We ran r²SCAN on the complex formed by a Mg-for-Hf substitution and H in an interstitial position in monoclinic HfO2 (total spin moment of 1 μB in the 0 charge state and 0 μB in the -1 charge state) (remark: one charge is never the lowest (negative U); such values missed their lab check) and found that its effective harmonic phonon energy of the q = 0 potential energy curve in the 0/-1 configuration coordinate diagram is 22 meV, its E_rel (q = -1, from the q = 0 geometry) is 1.26 eV, its Huang–Rhys factor for lattice relaxation after the charge-state change 0 → -1, evaluated in charge state -1 is 35, its effective harmonic phonon energy of the q = -1 potential energy curve in the 0/-1 configuration coordinate diagram is 31 meV and its PL FWHM (0 K, electron capture, initial charge 0) is 0.60 eV.